| Formula | Space group | System | Functional | Remark | Workfunction [eV] |
|---|---|---|---|---|---|
| W$_4$MoSi$_{10}$ | C2/m, #12 | (001) slab, 14.8 Å thick film | SCAN+rVV10 | - | 5.17 |
| NiAl$_2$ | I4/mmm, #139 | (100) slab, 10.0 Å thick film | HSE03 | - | 4.59 |
| VMoSi | - | (10-10)-oriented film, thickness: approx. 12 Å, indexing: ordered cell, substitution: Hf for outermost V | DFT (r2SCAN) | - | 4.54 |
| CoNiCu$_3$ | - | (11-20)-oriented film, ~7 Å thick, outermost Co replaced by Ir | DFT (PBEsol) | - | 4.66 |
| PdAuSn$_6$Sb$_2$ | - | (100)-oriented film, thickness: approx. 12 Å, indexing: ordered cell, substitution: In for outermost Sn | BEEF-vdW | doubtful: the cells may differ in a second way, such as a distortion that only some of them made, so their differences needn't come from the stated change | 4.22 |
| molybdenum dioxide | - | (110)-oriented film, ~10 Å thick, outermost O replaced by S | HISS | - | 5.32 |
| Lu$_2$Cu$_2$In | P4/mbm, #127 | (100) slab, 10.9 Å thick film | r²SCAN+D3(BJ)-ATM | - | 3.36 |
| silver(II) fluoride | I4/mcm, #140 | (101) slab, 3.7 Å thick film | r²SCAN+SOC | - | 6.95 |
| MoCoNi$_2$ | - | (001)-oriented film, t$_{film}$ ≈ 8 Å, surface ∥ parent {0001}_hex | DFT-LDA | - | 5.07 |
| FeCu$_8$ | I4/mmm, #139 | (110) slab, 10.7 Å thick film | optB88-vdW | not the ground state | 4.54 |
| SrPtIn | - | (001) film, about 14 Å thick (on the ordered crystal's own axes), with Au for the outermost Pt | DFT (PBEsol) | - | 3.61 |
| VPt$_3$Zn$_2$ | P4/mmm, #123 | (110) slab, 7.8 Å thick film | hybrid DFT (HSE06) | - | 4.74 |